Calculated properties

With DFT-PBE, we obtain for Co2 Mn1 Pd1 in No. 99 (uniaxial strain ε = +1.5% along [001]) a volume of 12.7 Å³ per atom. With DFT-PBEsol, we obtain for O9 Sn1 Sr3 Ti2 in No. 65 a hole mass (harmonic mean over directions) of 1.180 m_e. Calculations on CrFe2Al3 in R32 with DFT-PBE yield a largest spin moment on one atom of 1.860 μB. With DFT-PBE, we obtain for C5 Hf1 Nb4 in No. 166 ((0001) in-plane biaxial strain of +2.4%) a volume of 11.9 Å³ per atom. Calculations on Ca1 Fe1 O8 V3 in No. 36 with PBE+U yield a lattice constant a of 6.165 Å, a lattice constant b of 10.68 Å and a lattice constant c of 9.263 Å. With vdW-DF-cx, we obtain for YAlO3 in R-3 (+0.5% biaxial strain in the (0001) plane) (remark: doubtful: it includes the strain energy of another functional's geometry) an energy relative to the unstrained cell of -1.151 meV/atom. Calculations on Bi2 O8 Sb1 Ta1 in No. 8 ((010) in-plane biaxial strain of +1.5%, no out-of-plane cell relaxation) with DFT-PBEsol yield an electron effective mass of 1.03 electron masses. With MACE-MPA-0 (machine-learned potential), we obtain for Ca2 O6 Pb1 Zr1 in No. 225 (keeping the Sr2PbZrO6 lattice) a lowest optical phonon at the zone centre (negative if imaginary) of -230.1 cm⁻¹.